First-principles data

DFT-r2SCAN run on PtNi2GaAl2 (space group Cmmm) finished: electronic density of states at the Fermi level N(E_F) = 0.362 states/eV per atom
DFT-PBEsol run on PbRu2NbO6 (space group P4/mmm) (remark: doubtful) finished: electronic density of states at the Fermi level N(E_F) = 0.710 states/eV per atom, maximum spin magnetic moment on a single atom = 0.514 μB
DFT-PBEsol run on Ni4GeSi3 (space group Pm) (remark: doubtful) finished: electronic density of states at the Fermi level N(E_F) = 0.255 states/eV per atom
DFT-r2SCAN run on L12 Pt3In (space group Pm-3m) finished: electronic density of states at the Fermi level N(E_F) = 0.774 states/eV per atom, Fermi-surface average of v_F = 4.033 10⁵ m/s